Calculated properties

Pd₆FeMg (P4/mmm) / PET-OMat-S (machine-learned potential) / ΔEf: -0.3 eV atom⁻¹